Crystal & Symmetry & Functional & Mean density of states in a window of roughly ±0.4 eV centred on E_F [states/eV per atom] \\
\hline
rhombohedral HfNbW2C3 & No. 160 & DFT-PBE & 0.286 \\
rhombohedral CoPtSi4 & No. 166 & DFT-r2SCAN & 0.186 \\